Computed values

| Formula | Symmetry | Functional | Result | observed |
|---|---|---|---|---|
| Ni2(m-dobdc) (C8H2Ni2O6) | - | r2SCAN+rVV10 shifted to the HSE06 gap | index of refraction at 589 nm for light polarized perpendicular to the c-axis 1.48; refractive index along the c axis at 589 nm 1.51 | - |
| CeBaCl6 | C2/m, #12 | r2SCAN+rVV10 shifted to the HSE06 gap | index of refraction along b at a wavelength of 589 nm 1.89; refractive index n for 589 nm light polarised at 23° to the c axis 1.93; refractive index n at 44° from [100] (λ = 589 nm) 2.02 | - |
| FeLiNaCl4 | Imma, #74 | r2SCAN+U shifted to the HSE06 gap | refractive index n along [100] at λ = 589 nm 1.72; index of refraction along b at a wavelength of 589 nm 1.71; refractive index along the c axis at 589 nm 1.71 | - |
| Ba2AgB2O6 | C2/m, #12 | r2SCAN shifted to the HSE06 gap | index of refraction along b at a wavelength of 589 nm 6.10; refractive index n at 3° from [100] (λ = 589 nm) 1.80; index of refraction at 589 nm almost perpendicular to the ab-plane 1.99 | - |
| Hf3CaNa2O8 | R3m, #160 | r2SCAN shifted to the HSE06 gap | index of refraction at 589 nm for light polarized perpendicular to the c-axis 1.90; refractive index along the c axis at 589 nm 1.78 | - |
| Zn2CdMgS4 | I-42m, #121 | r2SCAN shifted to the HSE06 gap | index of refraction at 589 nm for light polarized perpendicular to the c-axis 2.30; refractive index along the c axis at 589 nm 2.29 | - |
| Cr4O9P2 | P21/c, #14 | r2SCAN+U shifted to the HSE06 gap | refractive index n for 589 nm light polarised nearly normal to the b–c plane 1.84; index of refraction along b at a wavelength of 589 nm 1.85; refractive index n for 589 nm light polarised at 5° to the c axis 1.87 | - |
| VAg2CsO4 | I-42m, #121 | r2SCAN shifted to the HSE06 gap | index of refraction at 589 nm for light polarized perpendicular to the c-axis 2.12; refractive index along the c axis at 589 nm 2.14 | - |
| Sn2Pd2TaSc | Pmn21, #31 | r2SCAN shifted to the HSE06 gap | refractive index n along [100] at λ = 589 nm 5.64; index of refraction along b at a wavelength of 589 nm 5.50; refractive index along the c axis at 589 nm 5.46 | - |
| Ga4InCuSe8 | P-42m, #111 | r2SCAN+rVV10 shifted to the HSE06 gap | index of refraction at 589 nm for light polarized perpendicular to the c-axis 2.96; refractive index along the c axis at 589 nm 3.12 | - |
| PaHgLiCl6 | P-31c, #163 | r2SCAN+rVV10 shifted to the HSE06 gap | index of refraction at 589 nm for light polarized perpendicular to the c-axis 1.93; refractive index along the c axis at 589 nm 2.11 | - |
| C2H6O2N4 | P21/c | r2SCAN+rVV10 shifted to the HSE06 gap | refractive index n at 18° from [100] (λ = 589 nm) 1.56; index of refraction along b at a wavelength of 589 nm 1.81; refractive index n for 589 nm light polarised at 11° to the c axis 1.94 | - |
| BeNa3O3 | P21/c, #14 | r2SCAN shifted to the HSE06 gap | refractive index n at 6° from [100] (λ = 589 nm) 1.68; index of refraction at 589 nm almost perpendicular to the ab-plane 1.93; index of refraction along b at a wavelength of 589 nm 2.44 | - |
| C8H14Cl2Cu2N4S2 | P21/c, #14 | r2SCAN+rVV10 shifted to the HSE06 gap | refractive index n at 19° from [100] (λ = 589 nm) 1.90; index of refraction along b at a wavelength of 589 nm 1.92; refractive index n for 589 nm light polarised at 20° to the c axis 2.29 | - |
| zirconium(IV) nitride | R-3m, #166 | r2SCAN shifted to the HSE06 gap | index of refraction at 589 nm for light polarized perpendicular to the c-axis 3.35; refractive index along the c axis at 589 nm 3.02 | Zr3N4 (phase not stated): refractive index = 3.2 |
| potassium hexafluoropalladate(IV) | P-3m1, #164 | r2SCAN shifted to the HSE06 gap | index of refraction at 589 nm for light polarized perpendicular to the c-axis 1.67; refractive index along the c axis at 589 nm 1.63 | - |
| MnAg2RbCl8 | P-1, #2 | r2SCAN+U+rVV10 shifted to the HSE06 gap | n (λ = 589 nm, E at 35° to b) 1.36; refractive index n at 25° from [100] (λ = 589 nm) 1.98; refractive index n for 589 nm light polarised at 17° to the c axis 2.21 | - |
| LiGd2AsS2 | Immm | r2SCAN shifted to the HSE06 gap | refractive index n along [100] at λ = 589 nm 4.06; index of refraction along b at a wavelength of 589 nm 2.94; refractive index along the c axis at 589 nm 3.57 | - |
| Ag2TeCl6 | R-3, #148 | r2SCAN shifted to the HSE06 gap + spin-orbit coupling | index of refraction at 589 nm for light polarized perpendicular to the c-axis 2.39; refractive index along the c axis at 589 nm 2.27 | - |
| FeMgBi2O6 | R3, #146 | r2SCAN+U shifted to the HSE06 gap | index of refraction at 589 nm for light polarized perpendicular to the c-axis 2.63; refractive index along the c axis at 589 nm 2.30 | - |
| CeNI | P4/nmm, #129 | r2SCAN shifted to the HSE06 gap + spin-orbit coupling | index of refraction at 589 nm for light polarized perpendicular to the c-axis 3.56; refractive index along the c axis at 589 nm 3.11 | - |
| C24H31KN4O16 | P-1, #2 | r2SCAN+rVV10 shifted to the HSE06 gap | refractive index n at 32° from [100] (λ = 589 nm) 1.53; refractive index n for 589 nm light polarised at 41° to the c axis 1.85; n (λ = 589 nm, E at 39° to b) 2.05 | - |
| BiMgCaI | R-3m, #166 | r2SCAN+rVV10 shifted to the HSE06 gap | index of refraction at 589 nm for light polarized perpendicular to the c-axis 3.18; refractive index along the c axis at 589 nm 2.97 | - |
| RuSiP3O11 | R-3c | r2SCAN shifted to the HSE06 gap | index of refraction at 589 nm for light polarized perpendicular to the c-axis 1.73; refractive index along the c axis at 589 nm 1.69 | - |
| Zr2Pd2InBi | I-42d | r2SCAN shifted to the HSE06 gap + spin-orbit coupling | index of refraction at 589 nm for light polarized perpendicular to the c-axis 5.04; refractive index along the c axis at 589 nm 5.29 | - |
| IrMgBiO6 | P-31c, #163 | r2SCAN shifted to the HSE06 gap | index of refraction at 589 nm for light polarized perpendicular to the c-axis 3.25; refractive index along the c axis at 589 nm 2.59 | - |
| Ce2NaKBr8 | P2/m, #10 | r2SCAN+U shifted to the HSE06 gap | refractive index n at 36° from [100] (λ = 589 nm) 1.63; index of refraction along b at a wavelength of 589 nm 1.68; refractive index n for 589 nm light polarised at 39° to the c axis 1.70 | - |
| H2S·2HF | P1, #1 | r2SCAN+rVV10 shifted to the HSE06 gap | n (λ = 589 nm, E at 30° to b) 1.44; refractive index n at 52° from [100] (λ = 589 nm) 1.47; refractive index n for 589 nm light polarised at 38° to the c axis 1.51 | - |
| InOAt | Pmmn, #59 | r2SCAN+rVV10 shifted to the HSE06 gap | refractive index n along [100] at λ = 589 nm 2.75; index of refraction along b at a wavelength of 589 nm 2.15; refractive index along the c axis at 589 nm 2.67 | - |
| DyHIBr | R3m, #160 | r2SCAN+rVV10 shifted to the HSE06 gap | index of refraction at 589 nm for light polarized perpendicular to the c-axis 2.33; refractive index along the c axis at 589 nm 2.26 | - |
| Tl3LiO2 | C2/m, #12 | r2SCAN+rVV10 shifted to the HSE06 gap | refractive index n for 589 nm light polarised at 42° to the c axis 3.24; index of refraction along b at a wavelength of 589 nm 3.41; refractive index n at 23° from [100] (λ = 589 nm) 4.32 | - |
| PtSrBr4 | I-4m2, #119 | r2SCAN+rVV10 shifted to the HSE06 gap | index of refraction at 589 nm for light polarized perpendicular to the c-axis 2.11; refractive index along the c axis at 589 nm 1.80 | - |